Simulation summary

Calculations on AsS4Sc4 [C2/m, no. 12] with DFT-LDA yield a ΔE_f of -2.10 eV per atom.

With r2SCAN meta-GGA, we obtain for V5RhCd2 [P-4m2] (on the lattice of V5RhGa2) a nearest-neighbor distance averaged over all atoms of 2.433 Å and a Cd-site bond length averaged over the 12 nearest neighbours of 2.655 Å.